Computed values

Compound; Symmetry; Case; Method; Remark; Result
Dy₂O₃ (dysprosium sesquioxide); No. 206; point defect W_Dy, at the 8a Wyckoff position with 6 O nearest neighbours, average distance 2.28 Å; r²SCAN with HSE06 band edges; such peaks were too low in GaN; luminescence band maximum for radiative capture of a hole by the defect with charge +2 1.68 eV
Cu (copper); No. 225; (111) cleavage through a layer of substitutional Cd on Cu sites, 4.52 Cd atoms/nm² (1 per 4 primitive surface cells), charge-neutral supercell, cleaved between atomic layers 2.06 Å apart; r2SCAN; not checked against measurements; relaxed work of separation W_sep (both surfaces combined) 2.35 J/m2
amorphous In-Ga-Zn-O (In:Ga:Zn = 1:3:6); -; "O atom (neighbours Ga at 1.85 Å (which has 3 O), Zn at 1.99 Å (4 O), In at 2.17 Å (5 O); 2.41 Å from the defect) at an O vacancy (charge 0; the missing O was bonded to 1 In, 2 Ga and 1 Zn; nearest metals Ga at 1.7 Å, Ga at 1.7 Å, Zn at 1.8 Å, In at 2.7 Å and Ga at 3.2 Å)"; r²SCAN with a full core hole; "such values missed their lab check; a learned potential made the glass"; "O K-edge absorption onset shift relative to the same atom without the defect -0.28 eV; defect-induced shift of the same atom's O K-edge absorption centroid -0.14 eV"
NiAl; Pm-3m; free-standing 1.29 nm thick (100) film, 9 atomic layers, both faces Al-terminated, with 6.1 F atoms/nm² adsorbed in an ordered layer on the top face; RPBE on rescaled r²SCAN geometries; -; DOS at EF per conductor atom 0.549 states/(eV atom)
breaking of the Si-N bond by OH⁻(aq) in SiN_x modeled as the cluster Si(NH₂)(OH)₂-NHSiH₃; -; 3 added explicit waters, c(etchant) = 1 mol/L, along the associative path; LC-ωPBE-D3(BJ)/SMD//B3LYP-D4; "this method missed its lab check; the change with temperature is unreliable; probably overstates the barrier, as another protonated group would leave first; ωB97M-V's Si-N barriers are far below those from measured etch rates"; log10 of the reaction rate per bond in 1/s from the Eyring equation at 80 °C with 1 M etchant 3.7
gaseous tris(dimethylamino)(methyl)silane (SiMe(NMe2)3); -; C atom (bonded to 3 H and Si), isolated molecule; r²SCAN on r²SCAN+rVV10 geometries; -; "initial-state Bader charge of C (no core hole) -0.66 e; Bader charge of C with the core hole (hole charge included) -1.38 e"
amorphous InGaZnO₄ generated with a cooling rate of 270 K/ps; -; "H atom (of a hydroxyl; nearest O at 0.973 and 1.98 Å; its O has Ga at 1.91 Å (which has 4 O), In at 2.24 Å (5 O), Zn at 2.33 Å (5 O)) at interstitial H (charge -1; as a hydroxyl; nearest metals Ga at 2.5 Å, Zn at 2.6 Å, Ga at 2.6 Å, In at 2.8 Å and Ga at 3.0 Å)"; HSE06 on r²SCAN geometries; "such values missed their lab check, which had only other elements; a learned potential made the glass; metals trap two of the electrons, and in HSE06 such forms are almost never as stable as charge +1; includes a lasting rearrangement of the glass"; "quadrupolar coupling C_Q(²H) 0.268 MHz; electric-field-gradient (EFG) asymmetry η 0.04"
gas-phase reaction TaEt5 + H2S → TaEt4(SH) + C2H6; -; -; PBE0-D3(BJ); not checked against measurements; "enthalpy of reaction at 298 K -137.0 kJ mol⁻¹; ΔS_rxn at 298 K and 1 bar -8 J/(mol K)"
GeSi3; P-4m2; K on Si's site, an ordered alloy, on the 2g site with 2 Si + 2 Ge neighbours at a mean 2.38 Å; HSE06; this charge state isn't settled; "shortest K–Si bond length, q = +2 2.93 angstrom; off-center distance of the K dopant, charge state +2 0.73 angstrom; shortest K–Si bond length, q = +1 2.93 angstrom; off-center distance of the K dopant, charge state +1 1.05 angstrom; shortest K–Si bond length, q = 0 2.99 angstrom; off-center distance of the K dopant, charge state 0 1.13 angstrom"
splitting of chemisorbed MoOI₂ into adsorbed MoOI and an iodine adatom on Si-terminated Mo₃Si(110); -; -; harmonic transition-state theory on RPBE//rev-vdW-DF2; -; "log10 kf(200 °C) in s⁻¹ 10.5; log10 kf(300 °C) in s⁻¹ 10.8; log10 kf(400 °C) in s⁻¹ 11.1; log10 of the reverse rate constant in s⁻¹ at 300 °C, per site at unit coverages 11.4"
β-phase Si₃N₄(0001) covered by 6.0 OH and 6.0 NH per nm²; -; reaction O-H* + Hf(OiPr)4 → O-Hf(OiPr)3* + iPrOH (Hf(OiPr)4 = tetraisopropoxohafnium), cell footprint 1.50 nm², gas pressure set to 10 Pa; transition-state theory on optB88-vdW//r²SCAN+rVV10; "r2SCAN+rVV10 missed its lab check on sticking probabilities; the slab has a lower form"; "Arrhenius activation energy of the reaction from the adsorbed state at 250 °C 0.32 eV; log10(k/s⁻¹) from the adsorbed state at 250 °C 9.7; log kb (base 10, backward reaction, s⁻¹) at 250 °C 10.5; log10 of the reaction probability per surface collision at 250 °C 0.0"
dissociation of adsorbed SiH₂I into SiH₂* and I* on Si-terminated C54 TiSi₂(111); -; -; rev-vdW-DF2; -; "d(Si–I) at the transition state for the bond being cleaved 3.29 angstrom; transition-state imaginary-mode wavenumber with immobile slab atoms, sign dropped 27 cm-1; total net Bader charge of the adsorbed species in the TS geometry -0.44 e; zero-point energy contribution to the forward activation barrier -0.01 eV"
reaction Ta(N(CH3)2)3(NH)* → Ta(N(CH3)2)3N* + H* on N-terminated ε-TaN(10-11); -; -; optB88-vdW//rev-vdW-DF2; this method puts whole depositions too far uphill; energy of reaction with all species adsorbed separately -0.71 eV
gas-phase dissociative electron attachment e⁻ + GeMe2(OMe)2 → GeMe2(OMe) + OCH3⁻; -; -; PBE0-D3(BJ)//ωB97X-D3(BJ); not checked against measurements; thermodynamic threshold energy at 0 K 2.44 eV
gas-phase reaction AlMe2(hfac) → AlMe2 + hfac; -; hfac: hexafluoroacetylacetonato; ωB97M(2)//PBE0-D3(BJ); not checked against measurements; bond strength as the dissociation enthalpy at T = 298 K 585.0 kJ mol⁻¹
freestanding (001)-oriented HfO₂ thin film 6 cation layers thick, cut from the ferroelectric orthorhombic Pca2_1 phase; -; polar axis along c, under -1.5% biaxial strain, 1 OH⁻ adsorbed on the positive surface and 1 H⁺ on the negative surface per 25 Å² cell; LDA on r²SCAN+rVV10 geometries; "not checked against measurements; sensitive to the arrangement of H"; vacuum level of the positively polarized surface relative to the negatively polarized surface -0.34 eV